Simulation summary

| formula | symmetry | case | method | remark | result |
|---|---|---|---|---|---|
| ordered In$_{0.6}$Al$_{0.2}$Ga$_{0.2}$P | C222$_{1}$, no. 20 | - | HSE06 | - | avg. distance from Al to its 4 NNs 2.400 Å |
| Y2CuAs2 | - | (11-20) film, about 8 Å thick (on the ordered crystal's own axes), with Li for the outermost Cu | r²SCAN | - | work function Φ 2.92 eV |
| SrCaIr2Si2 | P4mm | neutral Sr vacancy, 24-atom cell, from the pure elements | optB88-vdW | doubtful: it includes the strain energy of another functional's geometry | defect formation enthalpy ΔH$_{f}$ 2.46 eV |
| HfPdNi | I4mm, no. 107 | (1 1 0) face, 6.9 Å thick | PBEsol | - | theoretical energy gap 0.00 eV |